{"formula": "La₂LuScO₆", "sg": "P2₁/c", "xc": "GGA-PBEsol", "remark": "without LO-TO splitting", "highest optical phonon frequency at Γ [cm-1]": 640}
{"formula": "SrTiNb2O8", "sg": "C2/m", "case": "on the lattice of SrGeNb2O8", "xc": "GGA-PBEsol", "remark": "without LO-TO splitting", "highest optical phonon frequency at Γ [cm-1]": 904}
{"formula": "In₅As₄Sb", "sg": "I4̄m2", "case": "uniaxially strained by +2.4% along [001]", "xc": "PET-OMAD-S+D3(BJ) (machine-learned potential)", "remark": "without LO-TO splitting", "highest optical phonon frequency at Γ [cm-1]": 225}
{"formula": "layered LiNbO₂", "xc": "PET-OMat-S+D3(BJ) (machine-learned potential)", "remark": "without LO-TO splitting", "highest optical phonon frequency at Γ [cm-1]": 698}